Computed values

A neutral Y antisite on the Ca site (Y_Ca) (next to 3 Ca, 12 Ni and 1 Y) in intermetallic Ca3YNi8 [Cm] (36-atom cell, from the pure elements) was studied in r2SCAN, where its formation energy E_f equals -0.8 eV.